tetragonal Sr5Zn3 (space group P4/mmm)
functional: r2SCAN
magnetic moment: 0.00 μB/atom

tetragonal LaTiIr2Ga (space group I-4m2), iridium-193 Mössbauer spectra
functional: r2SCAN
quadrupole splitting (Ir): -5.05 mm/s
field gradient Vzz (Ir): -29.8 ×10²¹ V/m²
field gradient's asymmetry (Ir): 0.78

monoclinic K3CeCd2O6 (space group C2/m)
functional: r2SCAN
energy above hull: 66 meV/atom
cohesive energy: 4.01 eV/atom
density: 5.07 g/cm³

tetragonal MnAlO4 (space group I41md)
functional: r2SCAN
spin wave stiffness: 337 meV Å²
exchange stiffness: 4.9 pJ/m

tetragonal GaAlSb2 (space group P-4m2), point defect V_Ga, under the most favorable growth conditions for the defect
functional: r²SCAN+rVV10 with HSE06 band edges
formation energy with Fermi level at valence band top (charge +1): 2.37 eV
formation energy with Fermi level at valence band top (charge -1): 2.87 eV
formation energy with Fermi level at valence band top (charge -2): 3.21 eV
formation energy with Fermi level at valence band top (charge -3): 3.86 eV

tetragonal Al2CO (aluminum monoxycarbide) (space group I-42d)
functional: r2SCAN
remark: signs depend on the cell's orientation
second-harmonic coefficient (d14): -1.32 pm/V

rhombohedral Ba8Au3Zn (space group R-3m)
functional: r²SCAN+rVV10
field gradient Vzz (Au): -4.22 ×10²¹ V/m²
field gradient's asymmetry (Au): 0.39
quadrupole coupling size (Au): 55.8 MHz
highest NQR line (Au): 28.6 MHz
field gradient Vzz (Zn): 0.09 ×10²¹ V/m²

YInO3 (space group P63cm), Mn on In's site, in the growth that favours it most
functional: r²SCAN with HSE06 band edges
remark: further charges may be stable
formation energy with Fermi level in mid gap: 0.16 eV

monoclinic Ag5Au2Ga2 (space group C2/m)
functional: r2SCAN
field gradient Vzz (Au): 6.36 ×10²¹ V/m²
field gradient's asymmetry (Au): 0.85
quadrupole coupling size (Au): 84.1 MHz
highest NQR line (Au): 46.8 MHz

monoclinic La2IrZn3 (space group Cm)
functional: r2SCAN
field gradient Vzz (Ir): 27.3 ×10²¹ V/m²
field gradient's asymmetry (Ir): 0.73
quadrupole coupling size (Ir): 539 MHz
highest NQR line (Ir): 292 MHz

LaCrFeC2 (space group I-4m2)
functional: r²SCAN + SOC
orbital moments (spins along c, La): -0.010 μB
orbital moments (spins along c, Cr): 0.014 μB
orbital moments (spins along a, La): -0.009 μB

orthorhombic Tl2VIBr5 (space group Imm2)
functional: HSE06
calculated band gap: 1.08 eV

tetragonal CsAgMnSe2 (space group I-4m2)
functional: r²SCAN + SOC
orbital moments (spins along c, Mn): 0.014 μB
orbital moments (spins along [1 −1 0], Mn): 0.014 μB

triclinic CsAg2SnCl8 (space group P-1)
functional: r²SCAN+rVV10 shifted to the HSE06 gap
direct absorption at 589 nm: 5.7 per μm

SrLa12Co6 (space group Im-3)
functional: r²SCAN + SOC
magnetic anisotropy constant: 0.058 MJ/m³
magnetic anisotropy energy: 0.034 meV per magnetic atom

cubic Sc3Au3Sb4 (space group I-43d)
functional: r2SCAN
field gradient Vzz (Au): 2.08 ×10²¹ V/m²
field gradient's asymmetry (Au): 0.00

LaPt2Al2 (space group I4/mmm)
functional: r2SCAN
field gradient Vzz (Pt): -9.22 ×10²¹ V/m²
field gradient's asymmetry (Pt): 0.00

Ba3CdTa2O9 (space group P-3m1), W on Ta's site, in the growth that favours it most
functional: r²SCAN with HSE06 band edges
remark: further charges may be stable
formation energy with Fermi level in mid gap: -0.36 eV

triclinic C34H26O4 (space group P-1)
functional: r²SCAN+rVV10 shifted to the HSE06 gap
refractive index at 589 nm: 1.88

Sr2Ir2Ga2B (space group C2/m), 193Ir Mössbauer spectrum
functional: r2SCAN
quadrupole splitting (Ir): 1.44 mm/s
field gradient Vzz (Ir): 9.10 ×10²¹ V/m²
field gradient's asymmetry (Ir): 0.38

tetragonal MnGeON (space group P4/nmm)
functional: r²SCAN + SOC
orbital moments (spins along a, Mn): 0.001 μB

triclinic Nb2OTe4Cl10 (space group P-1)
functional: r²SCAN+rVV10 shifted to the HSE06 gap
direct absorption at 589 nm: 21 per μm

TbCo3B2 (space group P6/mmm)
functional: r2SCAN
remark: The state that began with all its spins parallel has moments of quite other sizes, and lies 17 meV per spin above this order in r2SCAN, which is far less than in the model. So its spins don't follow the model, and none of these values can be relied on
Curie Weiss temperature without 4f moments: 20 K

rutile-type TiO2 (100)–Pd (001) interface
functional: r²SCAN+rVV10
remark: this method failed a lab check: a work of adhesion's change between two substrates
work of separation: 0.94 J/m²
work of adhesion (at most twice the metal's surface energy): 0.94 J/m²
contact angle: 124 degrees

tetragonal Rb2AuNpO6 (space group I4/mmm), gold-197 Mössbauer spectra
functional: r2SCAN
quadrupole splitting (Au): 0.69 mm/s
field gradient Vzz (Au): 6.55 ×10²¹ V/m²
field gradient's asymmetry (Au): 0.00

cubic Ti3IrAl2N (space group Fd-3m), iridium-193 Mössbauer spectra
functional: r2SCAN
quadrupole splitting (Ir): 1.16 mm/s
field gradient Vzz (Ir): 7.53 ×10²¹ V/m²
field gradient's asymmetry (Ir): 0.00

trigonal NiGeSbO6 (space group P-31c)
functional: r²SCAN+U shifted to the HSE06 gap
refractive index at 589 nm: 1.22

rhombohedral SrLa2Ir (space group R-3m)
functional: r2SCAN
electrons outside the atoms per formula unit: 0.07

double perovskite La2ZnPtO6, point defect Pt_Zn
functional: r²SCAN with HSE06 band edges
remark: further charges may be stable
transition level below conduction band (0/-1): 0.52 eV

monoclinic CsOsOBr4 (space group C2/m)
functional: r²SCAN+rVV10
quadrupole coupling size (Os): 783 MHz
highest NQR line (Os): 398 MHz

Sc2CoAu (space group P4/mmm)
functional: r2SCAN
field gradient Vzz (Au): 11.7 ×10²¹ V/m²
field gradient's asymmetry (Au): 0.00
quadrupole coupling size (Au): 155 MHz
highest NQR line (Au): 77.7 MHz

orthorhombic BaSiN2 (space group Cmce), point defect S_N, Wyckoff site 8f, x = 0, y = 0.1, z = 0.42, optimal growth conditions for forming this defect
functional: r²SCAN with HSE06 band edges
remark: further charges may be stable
formation energy with Fermi level at valence band top (charge +1): 0.89 eV